Q: What does r2SCAN+rVV10 give for AgKTe in P6$_{3}$/mmc?
A: The net magnetization is 0.00 μB per atom.